Simulation summary

With r²SCAN+rVV10, we obtain for MoO2 (010) [P21/c] on a ZrO2 (111) [Fm-3m] substrate a shortest distance across of 1.80 Å and an interface dipole of 1.08 eV.
With r²SCAN with HSE06 band edges, we obtain for a film of crystalline Tc3Ta on a-Al2O3, interfacial oxygen 7 nm⁻² (remark: a learned potential made the glass; doubtful) a hole barrier of 3.577 eV.
With r²SCAN+rVV10, we obtain for CoSn2 (101) [I4/mcm] on a BaO2H2 (001) [P21/c] substrate a shortest distance across of 2.16 Å and an interface dipole of 2.15 eV.
Calculations on a HfSi contact on diamond (110) with r²SCAN with HSE06 band edges (remark: this method failed its lab check) yield an electron barrier of 4.26 eV and a hole barrier of 1.03 eV.
Calculations on a film of Cr3Zr on a-Al2O3 with r²SCAN with HSE06 band edges (remark: a learned potential made the glass; doubtful) yield a hole barrier of 4.647 eV.
With r²SCAN+rVV10, we obtain for Ti6O (0001) [P-31c] on a Cs (111) [Im-3m] substrate a work of separation of 1.00 J/m², a shortest distance across of 3.50 Å and a contact potential of 2.73 eV.
With r²SCAN with HSE06 band edges, we obtain for a film of largely disordered Re3Ca on a-ZrO2 (remark: a learned potential made the glass; doubtful) a hole barrier of 4.254 eV.
Calculations on Ti3Al (0001) [P63/mmc] on a SnWO4 (010) [Pnna] substrate with r²SCAN+rVV10 yield a shortest distance across of 1.91 Å and an interface dipole of 0.64 eV.
Calculations on MgS0.5625Te0.4375/Hg0.1875Cd0.0625Mg0.75Se on InP(001) with HSE06 with spin–orbit coupling yield an electron barrier from the first layer into the second of -1.028 eV, a hole barrier from the first layer into the second of 0.583 eV, a theoretical first layer's gap of 2.755 eV and a theoretical second layer's gap of 2.310 eV.
Calculations on a film of largely disordered W3La on a-HfO2, interfacial oxygen 2 nm⁻² with DFT (r2SCAN) (remark: a learned potential made the glass; this method failed its lab check) yield an effective work function of 3.524 eV.
Calculations on Y3Si5 on Si(111), with segregated Be with r²SCAN with HSE06 band edges (remark: this method failed its lab check) yield an electron barrier of 0.12 eV and a hole barrier of 1.00 eV.
With r²SCAN+rVV10, we obtain for SrMg (110) [Pm-3m] on a Ni3Si (110) [Pm-3m] substrate a work of separation of 2.97 J/m², a shortest distance across of 2.61 Å and a contact potential of -1.60 eV.
With r²SCAN+rVV10 with HSE06 band edges, we obtain for Pnma Fe3C(110) on R-3m KNdS2(10-14) (remark: this method failed a lab check: a barrier's change between two metals on one substrate; 4f levels left out) an electron barrier of 0.84 eV and a hole barrier of 2.24 eV.
With r²SCAN+rVV10, we obtain for Co (0001) in contact with Li3PO4 (110) a spacing of 2.49 Å.
Calculations on Ag3AsS4 (110) [Pmn21] grown on HfO2 (10-1) [P21/c] with r²SCAN+rVV10 with HSE06 band edges yield a valence offset (film less substrate) of 1.50 eV and a conduction offset (film less substrate) of -2.58 eV.
With r²SCAN+rVV10, we obtain for NbGa3 (001) [I4/mmm] on a SrHfO3 (010) [Pnma] substrate a shortest distance across of 2.05 Å and an interface dipole of 1.43 eV.